Computed values

When Li3NbO3 in R3 (spin-unpolarized) is calculated with r2SCAN, the formation energy from the elements is -2.20 eV atom⁻¹.

We ran r²SCAN+rVV10 on Ni2H(OH) in P-3m1 and found that its theoretical density is 5.93 g/cc, its formation energy with respect to competing phases is 218 meV/atom, its cohesive energy per atom is 3.89 eV atom⁻¹ and its DOS at the Fermi level is 0.11 per eV per atom.

We ran r2SCAN on NbNiSi in P-62m and found that its theoretical density is 7.39 g/cc, its formation energy with respect to competing phases is 91 meV/atom, its cohesive energy per atom is 5.92 eV atom⁻¹ and its DOS at the Fermi level is 0.80 per eV per atom.

When BaCo2NbN3 in P21/m is calculated with r2SCAN, the largest atomic magnetic moment is 2.18 μB, the μ_0M_s is 0.28 T, the absolute spin polarisation at the Fermi level is 49 % and the FM stabilisation energy against the most favourable competing order is -26 meV per magnetic atom.

We ran r2SCAN on KTi2F7 in I4/mmm and found that its formation energy from the elements is -3.52 eV atom⁻¹.

We ran r2SCAN on Pt3RhO5 in P-3m1 (remark: the magnetic order is undecided) and found that its largest atomic magnetic moment is 0.16 μB, its μ_0M_s is 0.04 T and its absolute spin polarisation at the Fermi level is 65 %.

When a (10-10) slab of MnFe6Ga in P-6m2 is calculated with r2SCAN, the surface energy per unit area is 1.83 J m⁻².

When GaAlS3 in C2/m (no spin) is calculated with r²SCAN+rVV10, the volume is 18.8 Å³ per atom.

We ran r2SCAN on K3In2 in P4132 and found that its theoretical density is 2.96 g/cc, its formation energy with respect to competing phases is 120 meV/atom, its cohesive energy per atom is 1.54 eV atom⁻¹ and its DOS at the Fermi level is 0.41 per eV per atom.

When ZrNb2O7 in C2/c is calculated with r2SCAN, the magnetization M is 0.00 μB/atom.

When ZrCo2Ag in Pmma is calculated with r2SCAN, the magnetization M is 0.00 μB/atom.

We ran r2SCAN on Fe4CN3 in P-43m and found that its formation energy from the elements is 0.13 eV atom⁻¹.

We ran r2SCAN on MgB4 in Pnma and found that its shear modulus is 120 GPa and its Young's modulus (Y) is 289 GPa.

We ran r²SCAN+rVV10 on Fe4S3 in P21/m and found that its largest atomic magnetic moment is 2.91 μB, its μ_0M_s is 0.00 T and its FM stabilisation energy against the most favourable competing order is -86 meV per magnetic atom.

We ran r²SCAN+rVV10 on Hf2PNSe in P-3m1 and found that its theoretical density is 8.45 g/cc, its formation energy with respect to competing phases is 155 meV/atom, its cohesive energy per atom is 6.38 eV atom⁻¹ and its DOS at the Fermi level is 0.09 per eV per atom.

When ZrSi2N4 in R-3 is calculated with r2SCAN, the magnetization M is 0.00 μB/atom.

When InNbWN4 in Cm is calculated with r2SCAN, the theoretical density is 8.52 g/cc and the cohesive energy per atom is 5.70 eV atom⁻¹.

When Ag2ScRuO5 in C2/m is calculated with r2SCAN, the calculated energy gap is 0.00 eV.

We ran r2SCAN on WBe2C2 in P-3m1 and found that its shear modulus is 228 GPa and its Young's modulus (Y) is 538 GPa.

We ran r²SCAN+rVV10 on IrTeF7 in P21/c and found that its volume is 14.9 Å³ per atom.

When Bi2IrO7 in Pc is calculated with r²SCAN+rVV10 (remark: the magnetic order is undecided), the magnetization M is 0.06 μB/atom.

We ran diffusion Monte Carlo on cohesion (with LDA's fixed nodes, against r²SCAN) on AlSi3C3N in P3m1 and found that its cohesive energy correction ΔE_coh from diffusion quantum Monte Carlo is 0.07 eV atom⁻¹.

When GeS2 in C2/c is calculated with r²SCAN+rVV10, the theoretical density is 3.17 g/cc, the formation energy with respect to competing phases is 197 meV/atom and the cohesive energy per atom is 3.61 eV atom⁻¹. Measurements on GeS2 (orthorhombic, Fdd2) find a density of 2.94 g/cm³ (287 K). Measurements on GeS2 (phase not stated) find a cohesive energy of 3.63 eV per atom (heats of formation).

When BaLa3Y2ScHfO12 in P21 is calculated with r2SCAN, the shear modulus is 74 GPa and the Young's modulus (Y) is 192 GPa.

We ran r2SCAN on WMo3N6 in P21/m and found that its formation energy from the elements is -0.39 eV atom⁻¹.

We ran r2SCAN on BaMnO3 in P-6m2 and found that its theoretical density is 6.18 g/cc, its formation energy with respect to competing phases is 5 meV/atom and its cohesive energy per atom is 5.37 eV atom⁻¹. In experiments on BaMnO3 (β, hexagonal, P63/mmc), the density is 6.07 g/cm³ (pycnometry).

We ran r²SCAN0 on Cs2BeCl4 in Pnma and found that its calculated min. direct gap is 8.02 eV, its bandgap calculated with spin–orbit coupling (SOC) is 8.00 eV, its theoretical density is 3.19 g/cc and its formation energy with respect to competing phases is -28 meV/atom.

When a (101) slab of AgMn2AlTe4 in I-42m is calculated with r²SCAN+rVV10, the surface energy per unit area is 0.54 J m⁻².

We ran r²SCAN+rVV10 on NaMg2AlS4 in I-4 and found that its compression modulus is 57 GPa.

We ran r²SCAN+U on CuTiO3 in P1 and found that its compression modulus is 198 GPa.

We ran r2SCAN on BaMn2SbP in I4mm and found that its magnetization M is 0.00 μB/atom.

When a (11-23) slab of TlZn2AuO4 in R-3m is calculated with r2SCAN, the work function φ is 5.92 eV.